DFT results

When an O atom (bonded to 3 In and 1 Zn at 2.04 to 2.30 Å) in amorphous InGaZnO4 of low density (5.24 g/cm³) (defect-free, quenched sample 2) is calculated with HSE06 on r2SCAN geometries (remark: such values missed their lab check; a learned potential made the glass), the quadrupole coupling C_Q of ¹⁷O is 4.02 MHz.
When the reaction OH* + benzotriazole → C6H4N3* + H2O on amorphous SiO2 with 4.1 OH per nm² (1.45 nm² cell) is calculated with rev-vdW-DF2//r2SCAN+rVV10 (remark: r2SCAN+rVV10 missed its lab check on barriers; one patch of a glass that a learned potential made; the slab has a lower form), the activation barrier (from the adsorbed state) is 1.30 eV and the transition-state energy (relative to the separated reactants) is -0.09 eV.